Computed values

Task: estimate the r2SCAN with HSE06 band edges result for the Mo_Zn defect in zinc blende ZnSe (remark: such peaks were too low in GaN).
Answer: luminescence band maximum for radiative capture of an electron by the defect with charge +2 1.16 eV